Calculations on HfPdCuGa$_2$ (I$\bar{4}$m2) with HSE12s+SOC yield a computed band gap E$_g$ of 0.00 eV.